[PET-OMat-S (machine-learned potential)] BaYCrNiO5 (P4mm): incompressibility = 131 GPa
[PET-OMat-S (machine-learned potential)] WTiCo8Al2 (P3m1): incompressibility = 177 GPa